GeSi<sub>12</sub>Sn (R3m, no. 160) / r2SCAN / theoretical HOMO-LUMO energy gap ΔE<sub>HL</sub> 0.055 eV
wurtzite-stannite Cu<sub>2</sub>HgSe<sub>4</sub>Si, niobium substituting for silicon (NbSi), 1-in-4 replacement / HSE06 / theoretical HOMO-LUMO energy gap ΔE<sub>HL</sub> 0.688 eV / total magnetic moment per cell 1 μ_B / largest atomic spin magnetic moment 0.664 μ_B
monoclinic InO<sub>4</sub>V (C2/m, no. 12), gold substituting for indium (Au<sub>In</sub>) (site 1 of 2), 1-in-4 replacement / WC / theoretical HOMO-LUMO energy gap ΔE<sub>HL</sub> 0.458 eV
BiIn<sub>2</sub>Sb (I-42d, no. 122), neutral indium antisite on the bismuth site (InBi), cell size N<sub>atoms</sub> = 32 / PBEsol / theoretical HOMO-LUMO energy gap ΔE<sub>HL</sub> 0.000 eV
As<sub>7</sub>Ga<sub>3</sub>In<sub>5</sub>P (Pmm2, no. 25) / PBEsol / theoretical HOMO-LUMO energy gap ΔE<sub>HL</sub> 0.000 eV
Eu2SiS4 (P21/m), Lu substituting for Eu (site 2 of 2), 25% Lu / HSE06 / theoretical HOMO-LUMO energy gap ΔE<sub>HL</sub> 0.000 eV
chalcopyrite AgInS2 (I-42d), Rh substituting for Ag, 25% Rh / r2SCAN+rVV10 / theoretical HOMO-LUMO energy gap ΔE<sub>HL</sub> 0.000 eV
Hg<sub>3</sub>S<sub>2</sub>Se<sub>2</sub>Zn (Cmm2, no. 35) / r2SCAN / theoretical HOMO-LUMO energy gap ΔE<sub>HL</sub> 0.119 eV